{"formula": "otherwise H-saturated Si(111) surface", "case": "band of the Si-H stretch of SiH bonded to three Si (2 modes per cell) at the reacting site before the step SiH2Cl2(g) → SiHCl2* + H* (at two neighbouring top atoms (bare Si and bare Si)), simulation cell of 1.2 nm²", "xc": "r²SCAN+rVV10", "mean harmonic wavenumber weighted by IR intensity [cm-1]": 2148, "fundamental frequency in the Morse oscillator model [cm-1]": 2069, "harmonic freq. (deuterated, H → D) [cm-1]": 1545}